Task: estimate the r2SCAN+rVV10 result for Ac1 Cl1 Te1 (space group Pnma).
Answer: hole effective mass along c 0.57 m₀, effective mass of holes in the b direction 1.3 m₀ and hole effective mass along a 3.5 m₀

Q: What does r2SCAN give for O6 Pt1 Rb3 Sr2 (space group C2/m)?
A: The hole effective mass at 8° from the a axis is 2.0 m₀ and the effective mass of holes at 8° to the ab-plane normal is 10 m₀.

Q: What does r2SCAN give for CaS2O7 (calcium pyrosulfate) (space group P-1)?
A: The hole effective mass at 17° from the a axis is 16 m₀ and the m*h (3° off [11−1]) is 23 m₀.

Q: What does r2SCAN+rVV10 give for Cl5 Cu1 K3 (space group Ibam)?
A: The effective mass of holes in the b direction is 2.3 m₀ and the hole effective mass along c is 3.1 m₀.

Q: What does r2SCAN+U+rVV10 give for I4 Mn1 Rb2 (space group P2_1/m)?
A: The effective mass of holes in the b direction is 0.61 m₀, the hole effective mass at 6 degrees from the direction perpendicular to the bc plane is 7.1 m₀ and the hole eff. mass (6° from c) is 18 m₀.

Q: What does r2SCAN give for ScP3O9 (scandium metaphosphate) (space group Cc)?
A: The hole effective mass at 15 degrees from the direction perpendicular to the bc plane is 3.1 m₀, the hole eff. mass (15° from c) is 6.2 m₀ and the effective mass of holes in the b direction is 23 m₀.

Task: estimate the r2SCAN+rVV10 result for KCrSnSe4 (space group Pm).
Answer: effective mass of holes in the b direction 0.39 m₀, hole effective mass along a 1.7 m₀ and out-of-plane hole effective mass (⊥ ab) 43 m₀

Q: What does r2SCAN+rVV10 give for Ge1 N1 O2 (space group P2/m)?
A: The hole effective mass at 2° from the a axis is 2.2 m₀, the effective mass of holes in the b direction is 2.4 m₀ and the effective mass of holes at 2° to the ab-plane normal is 24 m₀.

Task: estimate the r2SCAN+U result for Mn3 Nd1 O12 V4 (space group R-3).
Answer: hole effective mass in the ab plane 9.2 m₀ and hole effective mass along c 6.2 m₀

Q: What does r2SCAN give for ZrS2 (space group C2/m)?
A: The hole eff. mass (7° from c) is 0.64 m₀, the effective mass of holes in the b direction is 1.1 m₀ and the hole effective mass at 7 degrees from the direction perpendicular to the bc plane is 1.2 m₀.

Task: estimate the r2SCAN result for Cl5 H4 K1 (space group I4_1/a).
Answer: hole effective mass in the ab plane 4.7 m₀ and hole effective mass along c 16 m₀

Task: estimate the r2SCAN+rVV10 result for AgAl2Te3I (space group Cm).
Answer: effective mass of holes in the b direction 0.27 m₀, hole eff. mass (7° from c) 1.5 m₀ and hole effective mass at 7 degrees from the direction perpendicular to the bc plane 9.7 m₀